DFT results

| Formula | Space group | System | Functional | Remark | Result |
|---|---|---|---|---|---|
| zinc-blende cadmium sulfide | - | nitrogen interstitial | HSE06 | a lower state may be missing; this method missed its lab check | most positive stable charge state 1 e; lowest stable charge state 0.00 e |
| reaction Mo(CO)2(NH3)(g) + e⁻ → Mo(CO)(NH3)⁻(g) + CO⁺(g) + e⁻ | - | - | CCSD(T)//ωB97X-D3(BJ) | not checked against measurements; some of this molecule's thresholds have a large triples correction; a ground state's spin is unsure | thermochemical threshold at 0 K 15.26 eV |
| Al-for-Ni substitution at the CSL interface of NiAl(110) and WC-type TaN(0001) (Ta-terminated) | - | Γ = 1/1.51 nm⁻² (antisite atoms), 13:20 surface-cell registry, azimuthal rotation 16.1°, TaN strained 1.5% and -0.6% | r2SCAN | not checked against measurements; an idealized interface, with no sites tried inside the TaN | E_seg at the most stable segregation site, relative to a substitutional site in bulk NiAl (negative if bound) -0.95 eV |
| perovskite CaTiO3 with 2 Ca replaced by La and 2 Ti by Ga in a supercell of 8 formula units | - | one quasi-random atomic arrangement, vanishing stress tensor, symmetry Pm, pseudo-cubic axes a, b, c from shortest to longest | LDA | not checked against measurements | cell length a 3.786 Å; length of lattice vector b 3.795 Å; unit-cell dimension c 3.803 Å; formula unit volume V_fu 54.63 Å3 |
| slab model of the orthorhombic Pbcn ZrO2 (100) surface (free-standing, 2 cation layers) | - | indices in the a, b, c = 5.0, 5.6, 5.2 Å setting, adsorbate-free | r2SCAN+rVV10 | not checked against measurements; the Pbcn crystal isn't quite a minimum; the film left that phase as it relaxed, and what it became depends on the search | average cation Bader charge in cation layer 1 from the surface (averaged over both surfaces) 2.62 e |
| (111) surface of silicon with every outermost atom terminated by a single fluorine atom | - | etch step (*Si)SiF3 + H2O(g) → *SiH + SiF3(OH)(g) (H2O breaking the last Si-Si back bond; once the site has reacted with 2 F2), lateral cell size: 1.15 nm² | r2SCAN+rVV10 | an adsorbed atom starts beneath the surface; its k-points omit Γ, so the gap may be too wide | highest occupied level of the slab relative to the vacuum level before reaction -7.06 eV; position of the slab's lowest empty level prior to reaction, with the vacuum level set to zero -5.55 eV |
| a-InZnO (In:Zn = 5:1) | - | O atom (bonded to 4 In at 2.12 to 2.52 Å), defect-free quenched configuration #1 | r2SCAN with semicore states | such values missed their lab check; a learned potential made the glass | electric quadrupole coupling constant C_Q of the O-17 nucleus -1.98 MHz |
| chlorine abstraction from adsorbed Al(Me-amd)Cl by the aluminum/nickel-terminated (110) face of NiAl to leave Al(Me-amd) and Cl on the surface | - | Me-amd: N,N'-dimethylacetamidinate | RPBE//rev-vdW-DF2 | this method puts whole depositions too far uphill | ΔE_rxn (species adsorbed separately) 0.30 eV |
| wz-CoO(0001) with 5.7 bridging OH nm⁻², as a model of the native oxide on cobalt | - | reaction O-H* + Hf(NMe2)4 → O-Hf(NMe2)3* + HNMe2 (Hf(NMe2)4 = tetrakis(dimethylamido)hafnium) at a full inhibitor layer of aniline (bound by aniline + OH* → C6H6N* + H2O; 3.6 per nm²), lateral cell area 1.40 nm², under 10 Pa of gas | transition-state theory on r2SCAN+rVV10 | not checked against measurements; with estimated vibrations | Arrhenius parameter E_a for the rate constant from the adsorbed state at 250 °C 1.10 eV; log10 A (s⁻¹), reaction from the adsorbed state, 250 °C 7.8; log10[k(250 °C)/s⁻¹] for the adsorbed precursor state reacting -2.8; log10 of the reaction probability per surface collision at 250 °C -15.2 |
| Ru35Si65 with an amorphous structure | - | formed by rapid cooling of the melt | PBEsol | a learned potential made the glass | representative Ru-to-nearest-Ru distance 2.89 Å; typical interatomic distance from ruthenium to the closest silicon 2.36 Å; representative Si-to-nearest-Si distance 2.46 Å |
| β-Si3N4(0001) with 6.0 NH2 and 6.0 NH per nm² | - | band of the antisymmetric Mo-Cl stretch of Cl bonded to Mo (mixed with the skeletal bend at Mo bonded to three Cl and two N; skeletal bend at Si bonded to four N; one mode per cell) at the reacting site after the step N-MoCl4* + NH3 → N-MoCl3(NH2)* + HCl (earlier: MoCl5 binds at N-H and loses Cl as HCl; one surface proton had also moved), 1.5 nm² cell | rev-vdW-DF2 | the product may have lower forms | mean bond length ⟨r⟩ of the stretching bonds 2.379 Å |
| surface-hydroxylated (-111)-oriented monoclinic HfO2 carrying 2.3 terminally bound and 2.3 bridged OH per nm² | - | reaction OH* + aniline → NHPh* + H2O, lateral cell area 1.31 nm², under 10 Pa of gas | transition-state theory on HSE06-D3(BJ)//r2SCAN+rVV10 | not checked against measurements; with estimated vibrations | E_a for desorption of the gaseous product (Arrhenius, 250 °C) 0.97 eV; log10 k_des (k_des in s⁻¹) for the gaseous product at 250 °C 7.2 |
| gas-phase ligand-exchange reaction SnCl4 + SiH2Cl2 → SnHCl3 + SiHCl3 | - | - | ωB97X-D3(BJ) | - | ΔS_r(T = 298 K, P = 1 bar) 7.5 J/(mol K); vibrational zero-point term in Δ_rH -1.6 kJ/mol |
| the gas-phase reaction Mg(NMe2)2 + NH3 → Mg(NH2)(NMe2) + HNMe2 | - | - | PBE0-D3(BJ) | not checked against measurements; the saddle lies below the separated products; the reactants first form a complex; the barrier from the reactants' complex may be much higher | enthalpy of activation, ΔH‡, at T = 298 K for a single step, with separated reactants as the zero of enthalpy -70.6 kJ/mol; entropy of activation at 298 K and 1 bar (elementary step, from separated reactants) -147 J/(mol K) |
| electron-impact ion-pair formation of Lu⁺ and I⁻ from gas-phase LuI | - | - | r2SCAN-D4//ωB97X-D3(BJ) | not checked against measurements | thermochemical threshold at 0 K 6.72 eV |
| CH2CHCHCH2 adsorbed on the Rh(211) surface | - | - | r2SCAN+rVV10//rev-vdW-DF2 | the same calculation in rev-vdW-DF2 missed its lab check on binding energies; the slab's lower magnetic state isn't used | harmonic Gibbs free energy of adsorption at 10 Pa and 200 °C -1.98 eV; harmonic Gibbs free energy of adsorption at 10 Pa and 300 °C -1.71 eV; harmonic Gibbs free energy of adsorption at 10 Pa and 400 °C -1.44 eV |
| bare W(110) | - | reaction Hacac → acac* + H* (by O-H scission; Hacac = acetylacetone (enol)), 1.13 nm² cell, gas at 10 Pa | transition-state theory on r2SCAN+rVV10 | this method missed its lab check on sticking probabilities; with estimated vibrations | log10 of the net turnover frequency in s⁻¹ at 150 °C, neglecting competing reactions 2.4; log10 of the net turnover frequency in s⁻¹ at 250 °C, neglecting competing reactions 4.1; log10 of the net turnover frequency in s⁻¹ at 350 °C, neglecting competing reactions 4.3; log10 of the net turnover frequency in s⁻¹ at 450 °C, neglecting competing reactions 4.3 |
| clean TiN(100) | - | tricarbonyl(trimethylenemethane)ruthenium adsorbed on a full inhibitor layer of HCOOH (bound by HCOOH → CHO2* + ½ H2; 5.6 per nm²), less one molecule per cell,, 1.78 nm² periodic slab model | optB88-vdW//r2SCAN+rVV10 | not checked against measurements | adsorption energy of the intact molecule, negative when bound -1.09 eV |
| Pt2Si (diplatinum silicide) | I4/mmm | Si excess of 0.2 at.% | RPBE + transition-state theory with r2SCAN vibrations | the same calculation in r2SCAN missed its lab check on diffusion in compounds; a lower path may exist | local Arrhenius slope −k_B ∂ln D/∂(1/T) at 300 °C for net-transport, non-tracer D of Pt within the basal plane 0.63 eV; log10[D_Pt (cm² s⁻¹)] for net mass transport, not tracer diffusion, at 100 °C, ⊥ c -14.5; log10[D_Pt (cm² s⁻¹)] for net mass transport, not tracer diffusion, at 300 °C, ⊥ c -11.4; log10[D_Pt (cm² s⁻¹)] for net mass transport, not tracer diffusion, at 400 °C, ⊥ c -10.6 |
| gas-phase reaction Sc(OiPr)3 + NH3 → Sc(NH2)(OiPr)2 + iPrOH | - | - | transition-state theory on ωB97M(2)//PBE0-D3(BJ) | not checked against measurements; the saddle lies below the separated products; the reactants first form a complex; the barrier from the reactants' complex may be much higher | log10(k_obs/s⁻¹) under pseudo-first-order conditions, 100 Pa co-reactant, 200 °C -0.3; log10(k_obs/s⁻¹) under pseudo-first-order conditions, 100 Pa co-reactant, 300 °C 1.3; log10(k_obs/s⁻¹) under pseudo-first-order conditions, 100 Pa co-reactant, 400 °C 2.4 |
| spinel CuRh2S4 | Fd-3m | r2SCAN structure | HSE06 + Boltzmann transport with a constant mean free path | the same calculation in r2SCAN missed its lab check; the mean Hall coefficient's sign depends on the scattering that is assumed | 1/(e·abs(mean R_H)) at 295 K 2.03 ×10²² cm⁻³; 295 K Hall mobility per nm of MFP 1.27 cm2/V·s |
| gaseous Ta(NMe2) | - | name: (dimethylamido)tantalum | PBE0-D3(BJ)//ωB97X-D3(BJ) | - | electronic energy of the quintet relative to the triplet 0.16 eV |
| the aqueous cleavage of the Si-Si bond of Si(SiH3)(OH)2-SiH3 (a cluster model of silicon) by water (helped by ethylenediamine) | - | 3 further explicit waters, etchant at 1 mol/L, associative path | ωB97M-V/SMD//B3LYP-D4 | this method missed its lab check | free-energy change for forming the third intermediate (cleaved bond, new group at the reaction centre) from the separated reactants at 25 °C -3.0 kJ/mol; fourth transition-state free energy with respect to infinitely separated reactants (hydrogen transfer, 25 °C) 12.1 kJ/mol; relative Gibbs energy of the post-reaction complex (25 °C, separated reactants as zero) -109.7 kJ/mol |
| slab model of the monoclinic Hf0.5Zr0.5O2 (-111) surface (P21/c, free-standing, 6 cation layers) | - | Hf and Zr in alternate planes, bare, doped with 2 Gd for Hf and 1 O vacancy per 44 Å² cell, dopants in the outermost cation layer | one-shot HSE06 on r2SCAN+rVV10 orbitals and geometries | not checked against measurements | doping reaction energy (reactant: bixbyite Gd2O3, by-product: monoclinic HfO2) -0.397 eV per Gd |